Simulation summary

When tetragonal SrMgAu5 (space group I-4m2) is calculated with HSE06 hybrid DFT, the calculated energy band gap is 0.0 eV. We ran DFT-LDA on the cubic Ti2MoCu(110) surface (space group Fm-3m) (8.7 Å film) and found that its calculated energy band gap is 0.0 eV. We ran HSE06 hybrid DFT on the orthorhombic Sc2Se2Te(100) surface (space group Immm) (3.9 Å film) and found that its calculated energy band gap is 2.0 eV. When Pt6TeSe5 (space group R32) is calculated with HSE06 hybrid DFT, the calculated energy band gap is 0.0 eV. When the (001) surface of HfPdAu2 (space group Pmmn) (15.0 Å film) is calculated with DFT-LDA, the calculated energy band gap is 0.0 eV. When orthorhombic Ti6Co5Cu (space group Immm) is calculated with DFT (PBEsol), the calculated energy band gap is 0.0 eV. When the orthorhombic Nb6Mo5Mn(001) surface (space group Immm) (6.7 Å film) is calculated with HISS, the calculated energy band gap is 0.0 eV. When tetragonal Ti3Au5 (space group P4/mmm) is calculated with r2SCAN meta-GGA, the calculated energy band gap is 0.0 eV.